| compound | space group | system | functional | result |
|---|---|---|---|---|
| rhombohedral HfTiC | R3m | - | DFT-PBE | density of states within about 0.2 eV of the Fermi level 0.617 states/eV per atom; mean Fermi velocity 3.122 10⁵ m/s |
| MgPbSSe | R3m | -1.6% biaxial strain in the (11-20) plane | DFT-PBE | electron effective mass 0.28 electron masses |
| PtCu4Al5 | C2/m | - | DFT-PBE | mean distance from the Pt site to its 10 nearest neighbours 2.612 Å |
| cubic CsRbIn₂Cl₆ | F4̄3m | - | DFT (r2SCAN) | hole mass (harmonic mean over directions) 0.729 m_e |